First-principles data

Within DFT-r2SCAN, Y6Rh5Zn (#71) (remark: metallic, and in good metals electrons carry most of the heat) is found to have a Pugh's ratio B/G of 2.80, a longitudinal elastic wave velocity (vl) of 4.54 km s⁻¹, a transverse wave speed cT of 2.23 km s⁻¹, an average speed of sound of 2.51 km s⁻¹, a T_Debye of 274 K and a glass limit of κ_lat of 0.67 W/m-K.

Rb2AgSbS4 (P21/c) was studied in r2SCAN+rVV10, where its Pugh's ratio B/G equals 2.23, its longitudinal elastic wave velocity (vl) equals 3.23 km s⁻¹, its transverse wave speed cT equals 1.71 km s⁻¹, its average speed of sound equals 1.91 km s⁻¹, its T_Debye equals 187 K and its glass limit of κ_lat equals 0.40 W/m-K.

Within DFT-r2SCAN, Ta4InSiC2 (P-6m2) (remark: metallic, and in good metals electrons carry most of the heat) is found to have a Pugh's ratio B/G of 2.03, a longitudinal elastic wave velocity (vl) of 5.20 km s⁻¹, a transverse wave speed cT of 2.83 km s⁻¹, an average speed of sound of 3.16 km s⁻¹, a T_Debye of 385 K and a glass limit of κ_lat of 1.0 W/m-K.

Within DFT-r2SCAN, Sr2Ni3CuSb4 (#115) (remark: metallic, and in good metals electrons carry most of the heat) is found to have a Pugh's ratio B/G of 2.56, a longitudinal elastic wave velocity (vl) of 4.14 km s⁻¹, a transverse wave speed cT of 2.10 km s⁻¹, an average speed of sound of 2.35 km s⁻¹, a T_Debye of 254 K and a glass limit of κ_lat of 0.61 W/m-K.

ZrSnSb (#129) was studied in DFT-r2SCAN (remark: metallic, and in good metals electrons carry most of the heat), where its Pugh's ratio B/G equals 1.63, its longitudinal elastic wave velocity (vl) equals 4.71 km s⁻¹, its transverse wave speed cT equals 2.73 km s⁻¹, its average speed of sound equals 3.03 km s⁻¹, its T_Debye equals 313 K and its glass limit of κ_lat equals 0.68 W/m-K.

Within DFT-r2SCAN, Y4Pd3Au (#25) (remark: metallic, and in good metals electrons carry most of the heat) is found to have a Pugh's ratio B/G of 3.21, a longitudinal elastic wave velocity (vl) of 3.98 km s⁻¹, a transverse wave speed cT of 1.87 km s⁻¹, an average speed of sound of 2.10 km s⁻¹, a T_Debye of 221 K and a glass limit of κ_lat of 0.54 W/m-K.

Within DFT-r2SCAN, Hf2ZrSn (#63) (remark: metallic, and in good metals electrons carry most of the heat) is found to have a Pugh's ratio B/G of 1.93, a longitudinal elastic wave velocity (vl) of 4.20 km s⁻¹, a transverse wave speed cT of 2.32 km s⁻¹, an average speed of sound of 2.59 km s⁻¹, a T_Debye of 272 K and a glass limit of κ_lat of 0.61 W/m-K.

Y2ZnTe (#63) was studied in r2SCAN+rVV10 (remark: metallic, and in good metals electrons carry most of the heat), where its Pugh's ratio B/G equals 1.90, its longitudinal elastic wave velocity (vl) equals 4.34 km s⁻¹, its transverse wave speed cT equals 2.41 km s⁻¹, its average speed of sound equals 2.68 km s⁻¹, its T_Debye equals 269 K and its glass limit of κ_lat equals 0.58 W/m-K.

Within DFT-r2SCAN, K3Cu2O4 (Cmcm) is found to have a Pugh's ratio B/G of 2.47, a longitudinal elastic wave velocity (vl) of 4.50 km s⁻¹, a transverse wave speed cT of 2.31 km s⁻¹, an average speed of sound of 2.59 km s⁻¹, a T_Debye of 303 K and a glass limit of κ_lat of 0.78 W/m-K.

Bi6VO8(PO4)2 (#5) was studied in r2SCAN+U, where its Pugh's ratio B/G equals 1.60, its longitudinal elastic wave velocity (vl) equals 3.79 km s⁻¹, its transverse wave speed cT equals 2.22 km s⁻¹, its average speed of sound equals 2.46 km s⁻¹, its T_Debye equals 307 K and its glass limit of κ_lat equals 0.80 W/m-K.

gallium bismide (GaBi) (#129) was studied in r2SCAN+rVV10 (remark: metallic, and in good metals electrons carry most of the heat), where its Pugh's ratio B/G equals 3.12, its longitudinal elastic wave velocity (vl) equals 2.32 km s⁻¹, its transverse wave speed cT equals 1.10 km s⁻¹, its average speed of sound equals 1.24 km s⁻¹, its T_Debye equals 122 K and its glass limit of κ_lat equals 0.27 W/m-K.

Within r2SCAN+rVV10, CaCoB (#129) (remark: metallic, and in good metals electrons carry most of the heat) is found to have a Pugh's ratio B/G of 1.43, a longitudinal elastic wave velocity (vl) of 5.83 km s⁻¹, a transverse wave speed cT of 3.51 km s⁻¹, an average speed of sound of 3.88 km s⁻¹, a T_Debye of 450 K and a glass limit of κ_lat of 1.1 W/m-K.

Within DFT-r2SCAN, La5RuGe2 (#55) (remark: metallic, and in good metals electrons carry most of the heat) is found to have a Pugh's ratio B/G of 2.16, a longitudinal elastic wave velocity (vl) of 3.56 km s⁻¹, a transverse wave speed cT of 1.91 km s⁻¹, an average speed of sound of 2.13 km s⁻¹, a T_Debye of 206 K and a glass limit of κ_lat of 0.44 W/m-K.

MgPt5Ag2 (#139) was studied in DFT-r2SCAN (remark: metallic, and in good metals electrons carry most of the heat), where its Pugh's ratio B/G equals 3.18, its longitudinal elastic wave velocity (vl) equals 4.04 km s⁻¹, its transverse wave speed cT equals 1.90 km s⁻¹, its average speed of sound equals 2.14 km s⁻¹, its T_Debye equals 255 K and its glass limit of κ_lat equals 0.70 W/m-K.

Within DFT-r2SCAN, CaHfAu4 (#123) (remark: metallic, and in good metals electrons carry most of the heat) is found to have a Pugh's ratio B/G of 2.78, a longitudinal elastic wave velocity (vl) of 3.43 km s⁻¹, a transverse wave speed cT of 1.69 km s⁻¹, an average speed of sound of 1.90 km s⁻¹, a T_Debye of 210 K and a glass limit of κ_lat of 0.52 W/m-K.

Within r2SCAN+U, KFeF4 (Cmcm) is found to have a Pugh's ratio B/G of 1.94, a longitudinal elastic wave velocity (vl) of 5.20 km s⁻¹, a transverse wave speed cT of 2.87 km s⁻¹, an average speed of sound of 3.20 km s⁻¹, a T_Debye of 384 K and a glass limit of κ_lat of 0.99 W/m-K.

HoAuSn (#186) was studied in DFT-r2SCAN (remark: metallic, and in good metals electrons carry most of the heat), where its Pugh's ratio B/G equals 1.85, its longitudinal elastic wave velocity (vl) equals 3.63 km s⁻¹, its transverse wave speed cT equals 2.04 km s⁻¹, its average speed of sound equals 2.27 km s⁻¹, its T_Debye equals 237 K and its glass limit of κ_lat equals 0.53 W/m-K.

Within r2SCAN+rVV10, La6P5Se (#12) (remark: metallic, and in good metals electrons carry most of the heat) is found to have a Pugh's ratio B/G of 1.65, a longitudinal elastic wave velocity (vl) of 5.16 km s⁻¹, a transverse wave speed cT of 2.99 km s⁻¹, an average speed of sound of 3.32 km s⁻¹, a T_Debye of 326 K and a glass limit of κ_lat of 0.68 W/m-K.

Within DFT-r2SCAN, Sr2Rh4IrSn3 (#115) (remark: metallic, and in good metals electrons carry most of the heat) is found to have a Pugh's ratio B/G of 3.08, a longitudinal elastic wave velocity (vl) of 4.22 km s⁻¹, a transverse wave speed cT of 2.01 km s⁻¹, an average speed of sound of 2.26 km s⁻¹, a T_Debye of 243 K and a glass limit of κ_lat of 0.60 W/m-K.

Within r2SCAN+rVV10, ordered CdTe0.25Se0.75 (#160) is found to have a Pugh's ratio B/G of 3.56, a longitudinal elastic wave velocity (vl) of 3.50 km s⁻¹, a transverse wave speed cT of 1.58 km s⁻¹, an average speed of sound of 1.78 km s⁻¹, a T_Debye of 171 K and a glass limit of κ_lat of 0.39 W/m-K.

Within DFT-r2SCAN, K4Nb2Si8O23 (#2) is found to have a Pugh's ratio B/G of 1.37, a longitudinal elastic wave velocity (vl) of 5.95 km s⁻¹, a transverse wave speed cT of 3.62 km s⁻¹, an average speed of sound of 4.00 km s⁻¹, a T_Debye of 488 K and a glass limit of κ_lat of 1.2 W/m-K.

Nb2Ni9Au (P4/mmm) was studied in DFT-r2SCAN (remark: metallic, and in good metals electrons carry most of the heat), where its Pugh's ratio B/G equals 2.31, its longitudinal elastic wave velocity (vl) equals 5.73 km s⁻¹, its transverse wave speed cT equals 3.00 km s⁻¹, its average speed of sound equals 3.36 km s⁻¹, its T_Debye equals 436 K and its glass limit of κ_lat equals 1.2 W/m-K.

Within r2SCAN+rVV10, ZrTiGe2Te2 (#99) (remark: metallic, and in good metals electrons carry most of the heat) is found to have a Pugh's ratio B/G of 1.24, a longitudinal elastic wave velocity (vl) of 3.92 km s⁻¹, a transverse wave speed cT of 2.44 km s⁻¹, an average speed of sound of 2.69 km s⁻¹, a T_Debye of 286 K and a glass limit of κ_lat of 0.63 W/m-K.

G-phase Sc6Ni16Ge7 was studied in DFT-r2SCAN (remark: metallic, and in good metals electrons carry most of the heat), where its Pugh's ratio B/G equals 2.12, its longitudinal elastic wave velocity (vl) equals 5.97 km s⁻¹, its transverse wave speed cT equals 3.21 km s⁻¹, its average speed of sound equals 3.59 km s⁻¹, its T_Debye equals 451 K and its glass limit of κ_lat equals 1.2 W/m-K.